Crystal & Symmetry & Theory & Bulk modulus B$_0$ [GPa] \\
\hline
KZnGaAl$_2$P$_4$ & P3m1 & DFT-PBEsol & 59 \\